Simulation summary

formula, space group, case, functional, result
tetragonal YZr2N3 (101), I4/mmm, "top layer half a layer of N, then Zr, N and Y", r2SCAN, "surface relaxation Δz of the outer N atoms (relative to the slab center, outward positive) -0.09 Å"
orthorhombic copper selenophosphate (Cu3PSe4), Pmn21, "(110) slab, top layer CuSe, then CuSe and Cu", r2SCAN, "surface relaxation Δz of the outer Se atoms (relative to the slab center, outward positive) 0.07 Å; surface relaxation Δz of the outer Cu atoms (relative to the slab center, outward positive) -0.74 Å"
tetragonal LaFe2P2 (001), I4/mmm, "top layer half a layer of La, then P", r2SCAN, "surface relaxation Δz of the outer La atoms (relative to the slab center, outward positive) -0.43 Å"
orthorhombic La3Ni (001), Pnma, "top layer Ni, then La", r2SCAN, "surface relaxation Δz of the outer Ni atoms (relative to the slab center, outward positive) -1.09 Å"
triclinic Cs2Li2GeO4 (010), P-1, "top layer CsO, then Li", r2SCAN, "surface relaxation Δz of the outer Cs atoms (relative to the slab center, outward positive) -0.41 Å; surface relaxation Δz of the outer O atoms (relative to the slab center, outward positive) -0.07 Å"
orthorhombic Zr3GaN (130), Cmcm, "top layer Ga, then Zr", r2SCAN, "surface relaxation Δz of the outer Ga atoms (relative to the slab center, outward positive) 0.02 Å"
Ba3CaSb2O9, C2/c, "(010) surface, ending in Ba2O2 (out of Ba2Sb2O2) over 2 O, 2 Sb (out of Ba2Sb2O2) and 4 O", r2SCAN, "surface relaxation Δz of the outer O atoms (relative to the slab center, outward positive) 0.03 Å; surface relaxation Δz of the outer Ba atoms (relative to the slab center, outward positive) -0.24 Å"
trigonal GeSiTe3 (10-10), P-31m, "top layer 2 Te, then Ge", r²SCAN+rVV10, "surface relaxation Δz of the outer Te atoms (relative to the slab center, outward positive) 0.31 Å"
tetragonal Sc6Ga2CO (101), P4/mmm, "top layer half a layer of Sc2O, then ScGa", r2SCAN, "surface relaxation Δz of the outer Sc atoms (relative to the slab center, outward positive) -0.19 Å; surface relaxation Δz of the outer O atoms (relative to the slab center, outward positive) -0.27 Å"
Pr2Pd2In, P4/mbm, "(100) surface, ending in half a plane of In over Pd", r2SCAN, "surface relaxation Δz of the outer In atoms (relative to the slab center, outward positive) -0.33 Å"
MnNbF6, P-1, "(110) surface, ending in F over 2 F", r²SCAN+U, "surface relaxation Δz of the outer F atoms (relative to the slab center, outward positive) 0.06 Å"
Pu3Co, Cmcm, "(021) surface, ending in Pu over PuCo", r2SCAN, "surface relaxation Δz of the outer Pu atoms (relative to the slab center, outward positive) -0.21 Å"
TlAlI4, P21/c, "(010) surface, ending in I (out of AlI2) over I, AlI (out of AlI2) and I", r²SCAN+rVV10, "surface relaxation Δz of the outer I atoms (relative to the slab center, outward positive) -0.07 Å"
triclinic RbTiBr3 (010), P-1, "top layer RbBr, then 2 Br", r²SCAN+U+rVV10, "surface relaxation Δz of the outer Br atoms (relative to the slab center, outward positive) 0.04 Å; surface relaxation Δz of the outer Rb atoms (relative to the slab center, outward positive) -0.40 Å"
rhombohedral nitrate of potash (KNO3), R3m, "(11-20) slab, top layer O, then KNO", r2SCAN, "surface relaxation Δz of the outer O atoms (relative to the slab center, outward positive) -0.34 Å"
monoclinic Hf2Ta2C3 (100), C2/m, "top layer half a layer of C, then Hf", r2SCAN, "surface relaxation Δz of the outer C atoms (relative to the slab center, outward positive) -0.19 Å"
orthorhombic tungsten monophosphide (100), -, "top layer P, then W", r2SCAN, "surface relaxation Δz of the outer P atoms (relative to the slab center, outward positive) -0.21 Å"
tetragonal Sc2RuIn (100), P4/mmm, "top layer half a layer of Sc, then RuIn", r2SCAN, "surface relaxation Δz of the outer Sc atoms (relative to the slab center, outward positive) -0.19 Å"
NiAs-type IrSb (10-10), -, "top layer Sb, then 2 Ir", r2SCAN, "surface relaxation Δz of the outer Sb atoms (relative to the slab center, outward positive) -0.11 Å"
monoclinic Ba2GeSe2S2 (010), P21/m, "top layer Se, then Ba2GeS2", r²SCAN+rVV10, "surface relaxation Δz of the outer Se atoms (relative to the slab center, outward positive) -0.11 Å"
BaBeF4, Pnma, "(100) surface, ending in Ba over F", r2SCAN, "surface relaxation Δz of the outer Ba atoms (relative to the slab center, outward positive) -0.29 Å"
tetragonal Hf2NiRuSb2 (110), I-42d, "top layer Hf2NiRuSb2, then Hf2NiRuSb2", r2SCAN, "surface relaxation Δz of the outer Sb atoms (relative to the slab center, outward positive) 0.16 Å; surface relaxation Δz of the outer Hf atoms (relative to the slab center, outward positive) -0.12 Å; surface relaxation Δz of the outer Ni atoms (relative to the slab center, outward positive) -0.18 Å; surface relaxation Δz of the outer Ru atoms (relative to the slab center, outward positive) -0.13 Å"
α-caesium pentaborate (001), -, "top layer half a layer of O, then 2 O, half a layer of B, B, half a layer of B, half a layer of O and O", r2SCAN, "surface relaxation Δz of the outer O atoms (relative to the slab center, outward positive) 0.00 Å"
Cu3Au-type Mn3Rh (110), -, "top layer half a layer of MnRh, then 2 Mn", r2SCAN, "surface relaxation Δz of the outer Mn atoms (relative to the slab center, outward positive) -0.09 Å; surface relaxation Δz of the outer Rh atoms (relative to the slab center, outward positive) -0.25 Å"
CoGa2F9, C2/m, "(100) surface, ending in half a plane of F over Ga", r²SCAN+U, "surface relaxation Δz of the outer F atoms (relative to the slab center, outward positive) 0.50 Å"
trigonal Sr3Te2S (10-10), P-3m1, "top layer Sr (out of SrTe), then Te (out of SrTe) and SrS", r²SCAN+rVV10, "surface relaxation Δz of the outer Sr atoms (relative to the slab center, outward positive) -0.70 Å"
hexagonal LaRh3B2 (0001), P6/mmm, "top layer half a layer of Rh, then LaB2", r2SCAN, "surface relaxation Δz of the outer Rh atoms (relative to the slab center, outward positive) -0.49 Å"
orthorhombic Sc4C5 (100), Pbam, "top layer Sc, then C", r2SCAN, "surface relaxation Δz of the outer Sc atoms (relative to the slab center, outward positive) -0.04 Å"
hexagonal Rh6Sn5B2 (10-10), P-62m, "top layer Sn, then Sn and 2 Rh", r2SCAN, "surface relaxation Δz of the outer Sn atoms (relative to the slab center, outward positive) 0.15 Å"
triclinic copper(II) hexafluoroantimonate (CuSb2F12), P-1, "(100) slab, top layer F, then F", r²SCAN+rVV10, "surface relaxation Δz of the outer F atoms (relative to the slab center, outward positive) 0.05 Å"
BaAu2GeS4, C2221, "(010) surface, ending in Ba over 2 S", r2SCAN, "surface relaxation Δz of the outer Ba atoms (relative to the slab center, outward positive) -0.67 Å"
SmCuO2, R-3m, "(01-12) surface, ending in O over SmCu", r2SCAN, "surface relaxation Δz of the outer O atoms (relative to the slab center, outward positive) -0.15 Å"